First-principles data

compound; symmetry; system; theory; remark; result
ordered CdTe0.5Se0.5; I-42d, #122; -; r2SCAN and r2SCAN+rVV10; signs depend on the cell's orientation; "ions' part of the Pockels coefficient (r63) 0.70 pm/V; ions' part of the Pockels coefficient (r41) 0.71 pm/V"
ScNbO4; Pnc2; electrons; HSE06+SOC; -; "Seebeck coefficient at 600 K (doping 1e+18 per cm³) -782 μV/K; Seebeck coefficient at 600 K (doping 1e+19 per cm³) -584 μV/K; Seebeck coefficient at 600 K (doping 1e+20 per cm³) -387 μV/K; Seebeck coefficient at 600 K (doping 1e+21 per cm³) -199 μV/K"